Calculated properties

When Ti_Zr in baddeleyite (ZrO2) (charge -1, spin 1/2, about C1 symmetry, nucleus: Zr with 7 O at 2.06 to 2.29 Å, 3.43 Å from the atom with the most spin) is calculated with r²SCAN on HSE06 geometries (remark: not checked against measurements), the quadrupole coupling eQVzz/h of ⁹¹Zr is -20.0 MHz.

When the Si_Hf-Al_Zr complex in HfZrO4 (Pc, monoclinic) (polar orthorhombic phase, Hf and Zr in alternate (001) planes, charge 0, spin 1/2, about C1 symmetry, nucleus: Zr with 7 O at 2.03 to 2.33 Å, 3.58 Å from the atom with the most spin) is calculated with r²SCAN on HSE06 geometries (remark: a lower, rearranged state exists), the quadrupole coupling eQVzz/h of ⁹¹Zr is -33.0 MHz and the net spin on the atom (in its Voronoi cell) is -0.002 electrons.